Computed values

[GGA-PBEsol] CsSnSb (R3m) (remark: without LO-TO splitting): top zone-centre optical mode = 168 cm-1